| compound | space group | case | theory | remark | specific surface energy [J/m2] | experiment |
|---|---|---|---|---|---|---|
| Ni2Ir(001) surface | Immm | - | r2SCAN | - | 2.21 | - |
| Ca3AgO4 | Pm-3m | (100) surface | r2SCAN | - | 0.75 | - |
| CaY2Te4 | P2/m | (110) surface | r2SCAN | - | 0.46 | - |
| AsS2(001) surface | C2 | - | r2SCAN+rVV10 | - | 0.16 | - |
| K2PdC2(11-20) surface | P-3m1 | - | r2SCAN+rVV10 | - | 0.48 | - |
| 27R-SiC(10-11) surface | - | - | r2SCAN | may be polar | 3.34 | SiC (hexagonal, P63mc): mean surface energy 3 J/m² |
| Hf5ZrN4(100) surface | C2/m | - | r2SCAN+rVV10 | - | 2.03 | - |
| Sc3Ir5Si2(311) surface | P4/mbm | - | r2SCAN | - | 1.88 | - |
| Ti3InN(310) surface | Pm-3m | - | r2SCAN+rVV10 | - | 2.20 | - |
| La2Cu5Ga3 | P4mm | (102) surface | r2SCAN | - | 1.18 | - |
| CsAsTeO6(0001) surface | P312 | - | r2SCAN | may be polar | 1.08 | - |
| RbYS4 | P4/nbm | (102) surface | r2SCAN+rVV10 | - | 0.59 | - |
| In3AsSe3(20-1) surface | Cm | - | r2SCAN+rVV10 | may be polar | 0.57 | - |
| Sc3Mn4Ge4(011) surface | Immm | - | r2SCAN | - | 1.30 | - |
| Cr7Se8(001) surface | C2/m | - | r2SCAN | - | 0.62 | - |
| AgMgInSe3(101) surface | C222_1 | - | r2SCAN+rVV10 | - | 0.52 | - |
| Ta4ZnB | P4/mcc | (102) surface | r2SCAN | - | 2.94 | - |
| Ca2Zn5Si | Cmcm | (150) surface | r2SCAN | - | 0.93 | - |
| Ti3Al2O(110) surface | P4_132 | - | r2SCAN | - | 2.05 | - |
| Ba2SrPd(120) surface | Pnma | - | r2SCAN | - | 0.37 | - |
| Zn2GeTe4(001) surface | I-42m | - | r2SCAN+rVV10 | - | 0.48 | - |
| Sm3Au3Sb4 | I-43d | (110) surface | r2SCAN+rVV10 | - | 1.21 | - |
| Ca3Sn2O7(110) surface | Cmc2_1 | - | r2SCAN | - | 1.27 | - |
| TiNb2B4(001) surface | Immm | - | PBEsol | - | 3.55 | - |
| PtPb2(110) surface | I4/mcm | - | r2SCAN+rVV10 | - | 0.61 | - |
| NbW(111) surface | Cmmm | - | r2SCAN+rVV10 | - | 3.17 | - |
| Zn2SnSiP4(101) surface | I-4 | - | r2SCAN | may be polar | 1.06 | - |
| AgGaGeSe4(100) surface | I-4 | - | r2SCAN+rVV10 | - | 0.72 | - |
| Lu2ScNi9(11-23) surface | R3m | - | r2SCAN | - | 2.17 | - |
| WMo7(10-14) surface | R-3m | - | r2SCAN | - | 3.21 | - |
| MnFe(111) surface | Pmma | - | r2SCAN | perhaps lowered by a distortion | 1.68 | - |
| HfZr | P-6m2 | (10-10) surface | LDA | - | 1.98 | - |